Computed values

| formula | space group | case | theory | lattice thermal conductivity along c at 300 K by the Boltzmann equation in r2SCAN [W/(m K)] | measured |
|---|---|---|---|---|---|
| MgCdS2 | P3m1 | temperature: 300 | r2SCAN+rVV10 | 2.55 | - |
| zinc-blende boron monophosphide | - | temperature: 300 | r2SCAN+rVV10 | 481.61 | thermal conductivity = 500 W/(m K) (cubic, 298 K) |